DFT results

Task: estimate the r²SCAN+DMFT at 600 K with a fixed double counting result for MnCoGe (space group Pnma) (double counting: fixed, bands: r2scan, kelvin: 600, wavelength: 5000).
Answer: paramagnet's gap in DMFT's optics 0.0 eV, reflectance at 5000 nm by DMFT 78 %, absorption coefficient at 5000 nm by DMFT 20.2 per μm, weight of the conductivity under 0.5 eV by DMFT, as a share of the bands' 78 %, solar absorptance of a flat surface by DMFT 44 % and daylight transmittance of a metal's 10 nm film by DMFT 27 %

Task: estimate the r²SCAN+rVV10 result for BeGeN<sub>2</sub> (space group #26).
Answer: net magnetic moment 0.0 μB/atom

Task: estimate the r²SCAN+rVV10 result for La8Mg2P3S6 (space group P2/m).
Answer: contrast of the reflectance between polarisations at 555 nm 1 points

Q: What does G0W0@r²SCAN give for LiSb<sub>4</sub>Se<sub>4</sub>S<sub>4</sub> (space group #216)?
A: The narrowing of the bands at the Fermi level by G0W0 from r2SCAN is -1 %, the occupied bandwidth by G0W0 from r2SCAN is 6.12 eV and the quasiparticle weight Z at the Fermi level by G0W0 from r2SCAN is 0.67.

Task: estimate the r²SCAN+rVV10 result for Sn<sub>5</sub>P<sub>12</sub>S<sub>5</sub> (001) (space group #6).
Answer: surface energy 0.2 J/m2

Q: What does DFT-r2SCAN give for Os<sub>3</sub>FeRe<sub>4</sub> (space group #187)?
A: The largest atomic moment is 2.26 μB, the magnetisation is 0.00 T, the size of the spin polarisation at Fermi level is 0.00 % and the lead of parallel spins over the best other order is -14 meV per magnetic atom.

Task: estimate the r²SCAN's bands fitted to HSE06's (with spin-orbit coupling) result for NbCu<sub>2</sub>CsTe<sub>4</sub> (space group #5) (temperature: 300, bands: hse06, carriers: electrons, doping: 19).
Answer: band gap of the bands used, in HSE06 with spin-orbit coupling 1.57 eV

Task: estimate the DFT-r2SCAN result for ScAsS (space group #11).
Answer: density 3.78 g/cm³, cohesive energy 4.74 eV/atom and states at Fermi level 0.062 per eV per atom

Q: What does DFT-r2SCAN give for InYSiO<sub>4</sub> (010) (space group #62)?
A: The ionization energy is 5.4 eV.

Task: estimate the DFT-r2SCAN result for Rb4SnO4 (space group P212121).
Answer: energy above competing phases 24 meV/atom

Task: estimate the DFT-r2SCAN result for ScAsS<sub>3</sub> (space group #62).
Answer: volume 21 Å³/atom

Task: estimate the DFT-HSE06 result for Mg<sub>2</sub>AsI<sub>6</sub>Br (space group #2).
Answer: calculated least direct gap 3.33 eV, calculated band gap with spin-orbit coupling 3.14 eV, density 4.09 g/cm³ and energy above competing phases 27 meV/atom

Task: estimate the DD-RSH-CAM with spin-orbit coupling result for Sc<sub>2</sub>LuLaO<sub>6</sub> (space group #26).
Answer: calculated excess of the least direct gap over the band gap by DD-RSH-CAM 0.02 eV

Q: What does r²SCANh give for CaSrNaGeN<sub>3</sub> (space group #12)?
A: The calculated least direct gap is 3.15 eV, the density is 4.24 g/cm³ and the energy above competing phases is -1 meV/atom.

Q: What does optB86b-vdW give for rock-salt silver(I) iodide?
A: The density is 6.96 g/cm³ and the energy above competing phases is 23 meV/atom.
When AgI (β) is measured, the density is 5.67 g/cm³ (β form or βγ mixture at ordinary temperature).

Q: What does DFT-HSE06 give for TaHf<sub>2</sub>O<sub>2</sub>N<sub>3</sub> (space group #63) (temperature: 300, grain: 20)?
A: The lattice thermal conductivity along c at 300 K by the Boltzmann equation in HSE06 is 17.59 W/(m K).